Calculated properties

Ni2Ga2Al [P-3m1], +1% biaxial strain in the (0001) plane, other dimensions held; DFT (r2SCAN); lowest optical-branch frequency at the BZ center (negative for an imaginary mode): 145.0 cm^-1
Ba₃SrTa₂O₉ [P3̄m1, No. 164]; DFT (r2SCAN); lowest optical-branch frequency at the BZ center (negative for an imaginary mode): -89.29 cm^-1
RbCsMgBrCl₃ [I4mm, No. 107], +3% biaxial strain in the (001) plane; hybrid DFT (HSE06); lowest optical-branch frequency at the BZ center (negative for an imaginary mode): 43.36 cm^-1
In₄GaP₅ [I4̄, No. 82], -4.5% uniaxial strain along [100], other dimensions held; DFT (r2SCAN); lowest optical-branch frequency at the BZ center (negative for an imaginary mode): 78.66 cm^-1
HfZr₂ [P6/mmm, No. 191], -1.5% biaxial strain in the (0001) plane; AM05; lowest optical-branch frequency at the BZ center (negative for an imaginary mode): 81.96 cm^-1
Cu2CrS4 [P-42m], -1% biaxial strain in the (001) plane; DFT-LDA; lowest optical-branch frequency at the BZ center (negative for an imaginary mode): 94.97 cm^-1
VRuCo2 [P4/mmm]; DFT (PBEsol); lowest optical-branch frequency at the BZ center (negative for an imaginary mode): 177.2 cm^-1
Al₂In₂BiAsSb₂ [Fmm2, No. 42]; DFT (r2SCAN); lowest optical-branch frequency at the BZ center (negative for an imaginary mode): 48.27 cm^-1
RuGa₂ [I4/mmm, No. 139]; GAM; lowest optical-branch frequency at the BZ center (negative for an imaginary mode): 210.0 cm^-1
chalcopyrite zinc silicon nitride, -2% biaxial strain in the (110) plane; hybrid DFT (HSE06); lowest optical-branch frequency at the BZ center (negative for an imaginary mode): 188.3 cm^-1
Ag2ZnSnS4 [I-42m], -0.5% biaxial strain in the (110) plane; hybrid DFT (HSE06); lowest optical-branch frequency at the BZ center (negative for an imaginary mode): 49.23 cm^-1
CaLaIr₂ [Fm3̄m, No. 225]; DFT (PBEsol); lowest optical-branch frequency at the BZ center (negative for an imaginary mode): 78.53 cm^-1
chalcopyrite silver indium disulfide [I4̄2d, No. 122], +4.5% shear strain between [100] and [001]; DFT (PBEsol); lowest optical-branch frequency at the BZ center (negative for an imaginary mode): 33.56 cm^-1
HgZn₂SeTe₂ [Imm2, No. 44], +0.5% uniaxial strain along [010]; DFT (PBEsol); lowest optical-branch frequency at the BZ center (negative for an imaginary mode): 28.84 cm^-1
YTaO₄ (yttrium orthotantalate) [Cmc2₁, No. 36]; DFT (r2SCAN); lowest optical-branch frequency at the BZ center (negative for an imaginary mode): 72.36 cm^-1; average high-frequency dielectric constant: 4.422; long-wavelength refractive index n_∞ averaged over polarisation directions: 2.103
RuCu3Ni2 [P3m1]; DFT (PBEsol); lowest optical-branch frequency at the BZ center (negative for an imaginary mode): 60.35 cm^-1
GaBNAs [P6̄m2, No. 187]; PET-OMAD-S+D3(BJ) (machine-learned potential); lowest optical-branch frequency at the BZ center (negative for an imaginary mode): -116.0 cm^-1
In₄AlSb₅ [I4̄m2, No. 119], +2.25% shear strain between [110] and [001]; DFT (r2SCAN); lowest optical-branch frequency at the BZ center (negative for an imaginary mode): 36.60 cm^-1
α-plumbic oxide [Pbcn, No. 60]; DFT (r2SCAN); lowest optical-branch frequency at the BZ center (negative for an imaginary mode): 82.52 cm^-1
Hg₄CdS₅ [I4̄m2, No. 119]; PET-OMAD-S (machine-learned potential); lowest optical-branch frequency at the BZ center (negative for an imaginary mode): 19.29 cm^-1; κ_l,avg (300 K): 0.836 W/m-K; basal-plane (⊥ c) lattice thermal conductivity at room temperature: 0.879 W/m-K; isotopically pure lattice thermal conductivity κ_pure at room temperature, averaged over x, y and z: 0.839 W/m-K
HF (hydrogen fluoride) [Cmc2₁, No. 36], at 1 GPa; HSE06+D3; lowest optical-branch frequency at the BZ center (negative for an imaginary mode): 25.49 cm^-1
YAuAl₂ [Cmcm, No. 63]; SevenNet-l3i5 (machine-learned potential); lowest optical-branch frequency at the BZ center (negative for an imaginary mode): 61.79 cm^-1
TaN [P-62m], at 6 GPa; PET-MAD-S 1.6 (machine-learned potential); lowest optical-branch frequency at the BZ center (negative for an imaginary mode): 165.2 cm^-1
2Ha-tantalum(IV) selenide, -0.8% uniaxial strain along [1-100]; rVV10; lowest optical-branch frequency at the BZ center (negative for an imaginary mode): 15.54 cm^-1